Mg2WPd9(001) surface [P4/mmm]; r2SCAN; surface energy: 1.56 J/m²